First-principles data

| compound | space group | system | functional | remark | result |
|---|---|---|---|---|---|
| PtNb2Te6 | C2/m | - | DFT-HSE06 | - | density of states within about 0.4 eV of the Fermi level 0.211 states/eV per atom |
| MgSeO3 | Pnma, orthorhombic | - | DFT-r2SCAN | - | lattice constant a 5.914 Å; lattice constant b 7.643 Å; lattice constant c 5.002 Å; density 4.444 g/cm³; mean distance to the nearest neighbour 1.802 Å; shortest distance between two atoms 1.725 Å |
| SbTe | P-3m1 | Ga substituting for Sb (site 2 of 3), 5.56% Ga | r2SCANh | doubtful | theoretical gap between filled and empty levels 0.171 eV |
| Cs2Rb2RhO4 | Cm, monoclinic | - | SCAN | - | net magnetic moment 0.3 μB per atom |
| BaPt2As2 | I4/mmm, tetragonal | neutral interstitial H atom, 25-atom host supercell, chemical potentials taken from the elemental phases | DFT-HSE06 | doubtful: it includes the strain energy of another functional's geometry | formation energy -0.2 eV |
| SbVS4 | P2/m, monoclinic | isolated sheet, N = 3 layers | r2SCAN+D3(BJ) | - | mean distance to the nearest neighbour 2.390 Å; height between the outermost atoms 14.47 Å; mean spacing of the layers 5.798 Å |
| MgAuIn | F-43m, cubic | (110) facet, 4.5 Å thick | DFT (LDA) | - | density of states within about 0.2 eV of the Fermi level 0.660 states/eV per atom |
| YbRu2Ge2 | I4/mmm, tetragonal | (100) facet, 6.3 Å thick | DFT-PBEsol | doubtful: the average over energy may be far from the value at the Fermi level itself, and can even change the other way | density of states within about 0.2 eV of the Fermi level 2.396 states/eV per atom |
| Ba3SnCl2 | Immm, orthorhombic | - | DFT (LDA) | - | volume 34 Å³ per atom |
| CuSO3 | C2/m, monoclinic | neutral Cu vacancy defect, 30-atom supercell | r2SCAN+D3(BJ) | doubtful: the moment doesn't fit the electron count, so bands are partly filled on this k-mesh | theoretical widest gap near the Fermi level 2.871 eV; theoretical gap between filled and empty levels 0.000 eV |
| LiTiSi2O6 | C2/c | (001) surface, 9.9 Å film | DFT-PBEsol | - | ionization potential 5.7 eV |
| CsCl-type VRu | - | (110) facet, 10.5 Å thick | WC | doubtful: it includes the strain energy of another functional's geometry | surface energy 2.6 J/m² |
| ordered WGe0.5Si1.5 | P21/m, monoclinic | (001) facet, 7.9 Å thick | DFT-r2SCAN | - | density of states within about 0.2 eV of the Fermi level 0.427 states/eV per atom |
| Mg5Cu | P-62m, hexagonal | (10-10) facet, 9.2 Å thick | DFT-PBEsol | - | surface energy 0.9 J/m² |
| WNi2 | P6/mmm, hexagonal | - | AM05 | - | lowest optical phonon at the zone centre (negative if imaginary) 75.55 cm⁻¹ |
| Sr2IrAuC | P4/mmm, tetragonal | C-site P, substituted fraction x = 1/6 | HSE03 | - | density of states within about 0.4 eV of the Fermi level 0.312 states/eV per atom |